{"compound": "RbLiClBr", "space_group": "No. 160", "method": "r2SCAN+D4", "formation energy [eV atom⁻¹]": -2.00}
{"compound": "W3ZrSe4Te4", "space_group": "No. 156", "method": "rSCAN", "remark": "doubtful: it includes the strain energy of another functional's geometry", "formation energy [eV atom⁻¹]": -0.49}
{"compound": "YFe2Al3", "space_group": "P6/mmm", "method": "PBE", "formation energy [eV atom⁻¹]": -0.35}
{"compound": "Na3CaYSe4", "space_group": "P-43m", "method": "PBE", "formation energy [eV atom⁻¹]": -1.28}
{"compound": "L12 Pt3Zn", "space_group": "Pm-3m", "method": "PET-OMAD-S (machine-learned potential)", "formation energy [eV atom⁻¹]": -0.32}
{"compound": "Ti2CoP2", "space_group": "No. 194", "method": "PBE", "formation energy [eV atom⁻¹]": -1.04}
{"compound": "Mg4CuO5", "space_group": "No. 139", "method": "PBEsol", "formation energy [eV atom⁻¹]": -2.31}
{"compound": "Al6P5As", "space_group": "No. 156", "method": "r2SCAN+rVV10", "remark": "doubtful: it includes the strain energy of another functional's geometry", "formation energy [eV atom⁻¹]": -0.70}
{"compound": "Sb3AlB2P6", "space_group": "No. 157", "method": "r2SCAN", "remark": "doubtful: it includes the strain energy of another functional's geometry", "formation energy [eV atom⁻¹]": 0.07}
{"compound": "BiSbSe3", "space_group": "Immm", "method": "LDA", "formation energy [eV atom⁻¹]": -0.13}
{"compound": "CuGaC2O6", "space_group": "R-3", "method": "PBE", "remark": "doubtful: it includes the strain energy of another functional's geometry", "formation energy [eV atom⁻¹]": -1.25}
{"compound": "SnSi3C2Ge2", "space_group": "P3m1", "method": "SevenNet-0 (machine-learned potential)", "remark": "doubtful: it includes the strain energy of another functional's geometry", "formation energy [eV atom⁻¹]": 0.17}
{"compound": "In8P3As5", "space_group": "No. 38", "system": "Amm2 chemical order, 42% hetero-pairs", "method": "WC", "remark": "doubtful: it includes the strain energy of another functional's geometry", "formation energy [eV atom⁻¹]": -0.19}
{"compound": "RuCo2PdSi8", "space_group": "No. 47", "method": "r2SCAN", "formation energy [eV atom⁻¹]": -0.35}
{"compound": "IrCuAl5", "space_group": "No. 8", "method": "r2SCAN", "formation energy [eV atom⁻¹]": -0.36}
{"compound": "CsCuCl3 (cesium copper trichloride)", "space_group": "No. 194", "method": "MACE-MPA-0 (machine-learned potential)", "formation energy [eV atom⁻¹]": -1.22}